Computed values

compound	symmetry	case	theory	result
HgGaAsS	R3m, no. 160	-	r2SCAN meta-GGA	lowest ω_opt(Γ) (< 0 if imaginary) 32.39 cm-1; κl,avg (300 K) 3.297 W/mK; phonon thermal conductivity perpendicular to the c-axis at 300 K 3.849 W/mK; direction-averaged lattice contribution to the thermal conductivity at 300 K with every element isotopically pure 3.324 W/mK
BeZnSe2	R3m, no. 160	+3% strain along [0001], no Poisson relaxation	GGA-PBEsol	computed Eg^dir 1.960 eV